Within HSE06, osmium substituting for gallium in ZnGaInO₄ in P2/m, no. 10 (cation-ordered structure, lowest-energy configuration for each charge state) (remark: the spin is unsure; not checked against measurements) is found to have a formation energy relative to the unstrained crystal at -1.5% hydrostatic volume strain, charge +1, Fermi energy at the valence band edge of 109 meV, a formation energy relative to the unstrained crystal at +1.5% hydrostatic volume strain, charge +1, Fermi energy at the valence band edge of -101 meV, a formation energy at -2% (001) biaxial strain relative to the unstrained crystal, charge state +1, Fermi level at the valence band maximum of -33 meV, a formation energy at +2% (001) biaxial strain relative to the unstrained crystal, charge state +1, Fermi level at the valence band maximum of 34 meV, a formation energy change ΔE_form at the VBM for defect charge +1 (uniaxial stress ∥ [100], -1% strain) of 2 meV and a formation energy change ΔE_form at the VBM for defect charge +1 (uniaxial stress ∥ [100], +1% strain) of -3 meV.
A Ga atom (neighbours O at 1.82, 1.82, 1.85 and 1.90 Å; nearest metal Zn at 3.07 Å; 4.17 Å from the defect) at an O vacancy holding two H (charge +1; as H2; the missing O was bonded to 2 Ga and 2 Zn; nearest metals Ga at 1.9 Å, Zn at 2.4 Å, Zn at 3.0 Å, Zn at 3.0 Å and Ga at 3.1 Å) in amorphous gallium zinc oxide with an atomic Ga:Zn ratio of 1:1 was studied in LAK on r2SCAN geometries (remark: a learned potential made the glass; this form is never the stable one in HSE06), where its site-projected s spin magnetisation (PAW sphere) equals 0.003 electrons, its p spin population ρp inside the atom's PAW sphere equals 0.002 electrons and its d-projected spin population within the atomic PAW sphere equals 0.001 electrons.
cyclo[CH(CH₂CH₃)CH₂CH₂CH₂CH₂]* to cyclo[C(CH₂CH₃)CH₂CH₂CH₂CH₂]* + H* over Ru/Si-terminated CsCl-type RuSi(110) was studied in harmonic transition-state theory on r2SCAN+rVV10//rev-vdW-DF2 (remark: the same calculation in rev-vdW-DF2 missed its lab check on barriers), where its log10 k_fwd (s⁻¹) at 200 °C equals -1.9, its log10 k_fwd (s⁻¹) at 300 °C equals 0.6, its log10 k_fwd (s⁻¹) at 400 °C equals 2.3, its log10 of the reverse rate constant in s⁻¹ at 300 °C, per site at unit coverages equals 6.8 and its log10 of the reactive sticking probability at 300 °C equals -9.0.
Isopropoxodimethylaluminium adsorbed on a full inhibitor layer of bis(dimethylamino)dimethylsilane (bound by SiMe2(NMe2)2 + H* → SiC4H12N* + C2H7N; 1.8 per nm²), less one molecule per cell, on amorphous Al₂O₃ surface bearing 7.2 OH groups per nm² (supercell area of 1.11 nm²) was studied in transition-state theory on r2SCAN+rVV10 (remark: not checked against measurements; one patch of a glass that a learned potential made; the slab has a lower form; with estimated vibrations), where its Arrhenius activation energy of molecular desorption at 250 °C equals 2.36 eV, its log10 of the frequency factor for molecular desorption in s⁻¹ at 250 °C equals 20.6, its log10 k_des (k_des in s⁻¹) for desorption of the intact molecule at 150 °C equals -7.5, its log10 k_des (k_des in s⁻¹) for desorption of the intact molecule at 250 °C equals -2.1 and its log10 k_des (k_des in s⁻¹) for desorption of the intact molecule at 350 °C equals 1.5.
Within r2SCAN-D4//ωB97X-D3(BJ), the gas-phase abstraction RuCl4 + SiH3 → RuCl3 + SiH3Cl (remark: the same calculation in ωB97M-V missed its lab check on activation energies; a ground state's spin is unsure) is found to have an enthalpy of activation at 298 K (doublet pathway, from separated reactants) of -16.6 kJ/mol.
Within PBEsol ΔSCF on r2SCAN+rVV10 geometries, a C atom (in C6H15O3Si; bonded to 3 H and C; one of 3 alike) of reacted Si(OEt)4 (split into C6H15O3Si (on W) and C2H5O (on W)) on clean W(110) (at a coverage of 0.88/nm²) (remark: not checked against measurements; other products may be lower) is found to have a core-level C 1s binding-energy shift (relative to C bonded to 3 H and C in gaseous Si(OEt)4, after adding the adsorbate-free surface's work function) of -0.65 eV.
Within optB86b-vdW, a vdW heterojunction of 1L HfSe₂ on 1L GaSe with antiparallel AbbA-BaC stacking order (stacking notation starts at the bottom, capitals mark anions, common in-plane lattice imposed on the layers) (remark: not checked against measurements) is found to have a valence-band maximum (VBM) vs. vacuum above the slab of -5.681 eV and a vacuum-aligned CBM (top-side vacuum reference) of -5.124 eV.
Within transition-state theory on rev-vdW-DF2//r2SCAN+rVV10 (no better than guessing on published processes), the initial uptake of MoO2Cl2 after the inhibitor butylphosphonic acid (100 Pa; a full layer wherever it stays) on TiN(111) with a monolayer of O occupying the next N sites and an H:O ratio of 1:3 in that layer, versus amorphous HfO₂ with 6.7 OH per nm² (precursor partial pressure 10 Pa) (remark: this method missed its lab check on sticking probabilities; first steps on ideal surfaces, not a film's selectivity; one patch of a glass that a learned potential made; the limits are for a further step that takes 1 s or no time; this approach missed its lab check on selectivity; uptake on HfO2 is rough; uptake on oxidised TiN is rough) is found to have a lower limit of log10(uptake rate on oxidized TiN / uptake rate on HfO₂) at 250 °C of 5.0, a lower limit of log10(uptake rate on oxidized TiN / uptake rate on HfO₂) at 400 °C of 3.9, a lower limit of log10(uptake rate on oxidized TiN / uptake rate on HfO₂) at 550 °C of 3.2, a log10 of the oxidized-TiN/HfO₂ uptake rate ratio, upper limit, at 250 °C of 7.8, a log10 of the oxidized-TiN/HfO₂ uptake rate ratio, upper limit, at 400 °C of 7.1 and a log10 of the oxidized-TiN/HfO₂ uptake rate ratio, upper limit, at 550 °C of 6.6.
Within r2SCAN, a free-standing (001) nanofilm (thickness 0.43 nm) of TiSi₂ in Fddd, no. 70 (a < b < c, 2 atomic layers thick, T = 300 K, transport along [100]) (remark: not checked against measurements) is found to have a ballistic electrical conductance per unit width with a rigid -0.2 eV shift of the Fermi level of 3.72 G₀/nm, a ballistic electrical conductance per unit width with a rigid -0.1 eV shift of the Fermi level of 4.21 G₀/nm, a ballistic electrical conductance per unit width with a rigid +0.1 eV shift of the Fermi level of 4.38 G₀/nm and a ballistic electrical conductance per unit width with a rigid +0.2 eV shift of the Fermi level of 4.13 G₀/nm.
the gas-phase ligand exchange Si(CH3)3(N(CH3)2) + AlCl3 → SiCl(CH3)3 + Al(N(CH3)2)Cl2 was studied in transition-state theory with Eckart tunneling on r2SCAN-D4//ωB97X-D3(BJ) (remark: not checked against measurements; overstated, as the saddle lies below the reactants; the pair may be trapped as a complex), where its log₁₀ of the rate coefficient in cm³ molecule⁻¹ s⁻¹ at 100 °C in the high-pressure limit equals -15.3, its log₁₀ of the rate coefficient in cm³ molecule⁻¹ s⁻¹ at 200 °C in the high-pressure limit equals -15.5, its log₁₀ of the rate coefficient in cm³ molecule⁻¹ s⁻¹ at 300 °C in the high-pressure limit equals -15.7 and its log₁₀ of the rate coefficient in cm³ molecule⁻¹ s⁻¹ at 400 °C in the high-pressure limit equals -15.7.
Within r2SCAN, carbon substituting for oxygen in wurtzite ZnO in P6₃mc, no. 186 (charge 0, Cs symmetry, atom: the defect's C, with 4 Zn as neighbours) is found to have a single-atom spring constant k_max along the stiffest direction with all other atoms clamped of 14.2 eV/Å², a self-force constant along the middle principal axis with the rest of the lattice frozen of 8.49 eV/Å² and an on-site IFC (softest axis, other atoms fixed) of 8.28 eV/Å².
the reaction of Al(N(CH₃)₂)2* with RuCl₄* to form Al(N(CH₃)₂)2Cl* and RuCl₃* on Al-terminated RuAl(100) was studied in optB88-vdW//rev-vdW-DF2 (remark: the same calculation in rev-vdW-DF2 missed its lab check; close to its periodic image, so may depend on the cell's size), where its reaction barrier referenced to the separately adsorbed reactants equals 0.02 eV.
A surface Co atom (bonded to 7 Si, and to P of the adsorbate; 0.4 Å below the adsorbate-free surface's top heavy atom) beside intact adsorbed PH3 on CoSi₂(111) without adsorbates, its outer trilayer consisting of one Co plane between two Si planes (at a coverage of 0.91/nm²) was studied in r2SCAN+rVV10, where its distance from Co to its nearest bonded Si neighbour equals 2.29 Å, its largest bonded Co–Si distance equals 2.50 Å and its d(Co–P_ads) equals 2.15 Å.
Within r2SCAN+rVV10, the reaction Si-CH3 + HF → Si-F + CH4 of one molecule with one Si-CH3 bond in organosilicate glass (SiCOH) with one methyl group to three Si (modelled as Si30C10O55H30) (at one 1.84 Å bond picked as typical, with the attacked Si bonded to 3 O and 1 C, and the leaving C to 3 H and 1 Si at angles of 111°, 111° and 111° to the bond, at the transition state) (remark: the glass is a bond-switching model) is found to have an imaginary frequency (rest of the glass fixed) of 682 cm-1, a r(Si_attacked–C_leaving) of 2.10 Å, a distance from the molecule-derived F to the attacked Si site of 1.97 Å, a distance between the attacking molecule's fluorine and the transferring hydrogen of 1.23 Å and an interatomic distance between the departing C and the migrating H of 1.29 Å.
a single water molecule incorporated molecularly or as two hydroxyl groups in amorphous indium gallium zinc oxide (In:Ga:Zn = 3:1:2) (at a site beside a void where it rests at charge 0 as two hydroxyls, with O bonded to Ga at 1.86 Å, Zn at 2.02 Å, and O bonded to In at 2.11 Å, In at 2.33 Å, Fermi level at the conduction band minimum, against water vapour) was studied in DD-PBE0 (remark: a learned potential made the glass; not checked against measurements, and a related check on crystals missed; without dispersion; one site in one model), where its defect formation energy E^f[X^q] for q = 0 equals -1.35 eV.
The reaction Hf(MeCp)2Me(OMe) → Hf(MeCp)2(OMe)* + Me* (Hf(MeCp)2Me(OMe) = methoxo(methyl)bis(methylcyclopentadienyl)hafnium) at a full inhibitor layer of acetic acid (bound by AcOH → C2H3O2* + ½ H2; 7.6 per nm²) on clean Ru(0001) (1.57 nm² slab cell, gas phase at 10 Pa) was studied in transition-state theory on r2SCAN+rVV10 (remark: not checked against measurements; a surface atom is drawn up, over an unknown barrier; from a constrained structure, not a true saddle; with estimated vibrations), where its log10 of the frequency factor for reaction of the adsorbed molecule in s⁻¹ at 250 °C equals 10.4 and its log10 of the surface reaction rate constant relative to the adsorbed state, k in s⁻¹, T = 250 °C equals -41.2.